Computed values

Task: estimate the HSE06+SOC result for a GaSb/Al₀.₂₅Ga₀.₇₅As₀.₃₁₂₅Sb₀.₆₈₇₅ heterostructure, coherently strained to (001)-oriented GaSb.
Answer: conduction band lineup (Al₀.₂₅Ga₀.₇₅As₀.₃₁₂₅Sb₀.₆₈₇₅ measured from GaSb) -0.100 eV, valence band lineup (GaSb measured from Al₀.₂₅Ga₀.₇₅As₀.₃₁₂₅Sb₀.₆₈₇₅) 0.160 eV, calculated energy gap of GaSb 0.589 eV and calculated energy gap of Al₀.₂₅Ga₀.₇₅As₀.₃₁₂₅Sb₀.₆₈₇₅ 0.649 eV

Q: What does HSE06+SOC give for a ZnS₁₋ₓTeₓ (x = 0.5625)/ZnS₀.₆₂₅Se₀.₀₆₂₅Te₀.₃₁₂₅ heterostructure, coherently strained to (001)-oriented GaAs?
A: The conduction band lineup (ZnS₀.₆₂₅Se₀.₀₆₂₅Te₀.₃₁₂₅ measured from ZnS₀.₄₃₇₅Te₀.₅₆₂₅) is -0.220 eV, the valence band lineup (ZnS₀.₄₃₇₅Te₀.₅₆₂₅ measured from ZnS₀.₆₂₅Se₀.₀₆₂₅Te₀.₃₁₂₅) is 0.377 eV, the calculated energy gap of ZnS₀.₄₃₇₅Te₀.₅₆₂₅ is 1.982 eV and the calculated energy gap of ZnS₀.₆₂₅Se₀.₀₆₂₅Te₀.₃₁₂₅ is 2.139 eV.

Q: What does HSE06+SOC give for an InP/GaAs₁₋ₓSbₓ (x = 0.4375) heterostructure, coherently strained to (110)-oriented InP?
A: The conduction band lineup (GaAs₀.₅₆₂₅Sb₀.₄₃₇₅ measured from InP) is 0.073 eV, the valence band lineup (InP measured from GaAs₀.₅₆₂₅Sb₀.₄₃₇₅) is -0.805 eV, the calculated energy gap of InP is 1.384 eV and the calculated energy gap of GaAs₀.₅₆₂₅Sb₀.₄₃₇₅ is 0.653 eV.

Q: What does a dielectric-dependent hybrid+SOC give for LaScO3/KTa0.75Nb0.25O3 on KTa0.75Nb0.25O3(001) (remark: this method failed a lab check: barrier for electrons)?
A: The conduction band lineup (KTa₀.₇₅Nb₀.₂₅O₃ measured from LaScO₃) is -2.753 eV.